Simulation summary

Calculations on the gas-phase protolysis SnCl4 + (CH3)3CNH2 → Sn((CH3)3CNH)Cl3 + HCl with PW6B95-D3(BJ)//ωB97X-D3(BJ) (remark: the same calculation in ωB97M-V missed its lab check on activation energies; the saddle lies below the separated products) yield a H(TS) − H(separated reactants) at 298 K on the singlet (S = 0) surface of 38.5 kJ mol⁻¹.
Calculations on an O atom (bonded to 2 In and 1 Ga; 2.68 Å from the defect) at interstitial H (charge -1; as H on metal; nearest metals Ga at 1.6 Å, Zn at 1.8 Å, In at 2.5 Å, Zn at 2.7 Å and Ga at 3.1 Å) in amorphous InGaZnO_x (In/Ga/Zn molar ratio 4/1/1) with DFT-r2SCAN (remark: not checked against measurements; a learned potential made the glass; usually not the lowest form at this charge; includes a lasting rearrangement of the glass; without the cell's charged background, about 0.2 eV higher per unit of positive charge; with the core hole its sign may differ) yield an O 1s BE shift (initial state only) vs. mean O BE of the defect-free film of -0.02 eV and an initial-state contribution to the O 1s binding energy shift, referenced to the same atom with no defect present of 0.25 eV.
Calculations on InGaZnO4 (R3m) doped with tungsten to 4.9×10²⁰ atoms/cm³ (4% of the zinc sites) (Ga and Zn in different layers, q = 0 dopant with periodic images, r2SCAN lattice of the undoped host, site point group 3m, no SOC) with DFT-r2SCAN (remark: the same calculation in HSE06 missed its lab check) yield a shift of the absorption onset to higher energy on filling the rigid bands of the undoped host with as many electrons of 1.141 eV, an optical mass m_opt of the unperturbed host bands filled to the same electron concentration of 0.415 mₑ and a rigid-band unscreened plasma energy of the pristine host at equal electron density of 1.81 eV.
With r2SCAN on HSE06 geometries, we obtain for a C–Zn defect pair (C_Al–Zn_Al) in corundum (Al2O3) (charge +3, spin 3/2, about C3 symmetry, nucleus: Zn with 3 O at 1.88 Å, part of the defect, 5.19 Å from the atom with the most spin) (remark: a state with opposed spins is lower; the ground state is unsure; the isotropic part lacks core polarization) an isotropic part of the zinc-67 hyperfine coupling of 0.12 MHz and a ⁶⁷Zn anisotropic hyperfine constant b (A∥ = a + 2b) of 0.03 MHz.